Simulation summary

With r2SCAN meta-GGA, we obtain for recoil-free γ-ray resonance absorption by ruthenium-99 in YRuIn intermetallic [P2$_1$/m, no. 11] a mean isomer shift δ with respect to metallic ruthenium of -0.21 mm/s. With r2SCAN meta-GGA, we obtain for recoil-free γ-ray resonance absorption by ruthenium-99 in scandium ruthenium arsenide Sc$_6$Ru$_5$As [Immm, no. 71] a mean isomer shift δ with respect to metallic ruthenium of -0.11 mm/s. With r2SCAN meta-GGA, we obtain for the 99Ru Mössbauer spectrum of Hf5ZrRu4 [P4/mmm] a mean isomer shift δ with respect to metallic ruthenium of -0.09 mm/s. With r2SCAN meta-GGA, we obtain for recoil-free γ-ray resonance absorption by ruthenium-99 in Ru$_5$PdGa$_6$ intermetallic [Immm, no. 71] a mean isomer shift δ with respect to metallic ruthenium of -0.63 mm/s.